Q: What does PBEsol give for orthorhombic AlSc₃N₄ (Pmmm) (+0.75% (100) biaxial strain)?
A: The theoretical band gap is 0.24 eV.